DFT results

- an O vacancy near the interface of amorphous Hf0.5Zr0.5O2 on amorphous SiO2, 2.7 Å into the amorphous Hf0.5Zr0.5O2 from interface 1, at a site bonded to 2 Hf + 1 Zr: DFT-r2SCAN (remark: one site in one model; the glass itself may hold the carrier; includes a wider rearrangement of the stack; not converged with the cell's size; a lower structure may be missing; the same calculation in HSE06 missed its lab check) defect level (+2/0) above E_V of a-Hf0.5Zr0.5O2 3.80 eV